Computed values

At the r²SCAN+rVV10 level, a Cl atom (bonded to Zr; one of 4 alike) of intact adsorbed ZrCl4 on α-quartz SiO2(10-10) (vicinal silanol density 7.6 nm⁻²) (0.76 nm⁻² coverage) shows a bond length Cl-Zr of 2.36 Å and a height above the adsorbate-free surface's top heavy atom of 1.8 Å.

At the DFT-r2SCAN level, an H atom (neighbours Ga at 1.69 Å (which has 3 O), Ga at 1.81 Å (4 O); nearest O at 2.74 and 2.77 Å) at an O vacancy holding one H (charge +1; as H on metal; the missing O was bonded to 3 Ga; nearest metals Ga at 1.8 Å, Ga at 1.9 Å, Ga at 2.8 Å, Ga at 3.5 Å and Ga at 3.7 Å) in amorphous Ga-Zn oxide (Ga:Zn = 2:1) (remark: such values missed their lab check, which had only other elements; a learned potential made the glass; includes a lasting rearrangement of the glass) shows a quadrupole coupling C_Q of ²H of 0.087 MHz and a field-gradient asymmetry η of 0.02.

According to RPBE//rev-vdW-DF2, the reaction Al(CH3)Cl* → Al(CH3)* + Cl* on Al-terminated D023-ZrAl3(110) has an activation barrier from the adsorbed reactant of 0.11 eV.

At the DFT-HSE06 level, Ca on Ga's site next to In on Ga's site in beta-Ga2O3 (space group C2/m) (charge 0, spin 1/2, on the Ga site with 6 O at a mean 2.00 Å and the Ga site with 6 O at a mean 2.00 Å, about C1 symmetry, nucleus: Ca with 6 O at 2.14 to 2.32 Å, part of the defect, 2.32 Å from the atom with the most spin) (remark: the isotropic part lacks core polarization) shows an isotropic ⁴³Ca hyperfine coupling a of 2.20 MHz and an axial ⁴³Ca hyperfine coupling b (A∥ = a + 2b) of -0.44 MHz.